SnGe5S2Se4 [C2/m]
functional: r2SCAN
cell parameter a: 17.62 angstrom
lattice parameter b: 3.904 angstrom
unit-cell parameter c: 8.365 angstrom
density: 5.136 g/cc
average nearest-neighbor distance: 2.628 angstrom
β (conventional cell): 104.5 deg

InVF6 [Fm-3m]
functional: PBEsol
atomic volume: 16 Å³ per atom

ScSb3Se4Te2, ultrathin sheet, in-plane uniaxial ε = +3%, ⊥ shortest lattice translation
functional: PBEsol
remark: doubtful
E_vac − E_VBM: 5.6 eV

tellurium(VI) oxide [Ama2]
functional: r2SCAN+D3(BJ)
remark: doubtful
directionally averaged hole effective mass (harmonic mean): 2.562 m_e